r2SCAN meta-GGA gives the (01-12) surface of NiCu8 (space group P-3m1) a work function of 4.77 eV.
r2SCAN meta-GGA predicts that a Zr27PTe26(11-20) slab (space group P-6m2, hexagonal) has a work function of 3.70 eV.
r2SCAN meta-GGA predicts that a Hf5Hg3(4 1 1) slab (space group I4/mcm, tetragonal) has a work function of 4.03 eV.
DFT (PBEsol) gives a Ni2TiIn(1 1 0) slab (space group Fm-3m, cubic) (spin-unpolarized) a work function of 4.43 eV.
r2SCAN+rVV10 predicts that a Co2SbO6(11-22) slab (space group P-31m, trigonal) has a work function of 6.18 eV.
r2SCAN+rVV10 predicts that an Y5In2O2(0 1 1) slab (space group Imma, orthorhombic) has a work function of 3.34 eV.
r2SCAN meta-GGA gives an Y3Cu4Si4(0 1 1) slab (space group Immm, orthorhombic) a work function of 3.66 eV.
DFT (PBEsol) gives a Ti6ZnSb(2 2 1) slab (space group Pm-3, cubic) a work function of 3.81 eV.
r2SCAN meta-GGA predicts that the (001) surface of ZrVGe (space group I4/mmm) has a work function of 2.92 eV.
r2SCAN meta-GGA gives the (131) surface of CeCu4Ga (space group Cmmm) a work function of 3.55 eV.
r2SCAN+rVV10 predicts that a PaZr2(0 4 1) slab (space group Cmcm, orthorhombic) has a work function of 3.74 eV.
r2SCAN meta-GGA gives a HfZrO(0 1 0) slab (space group P21/c, monoclinic) a work function of 4.12 eV.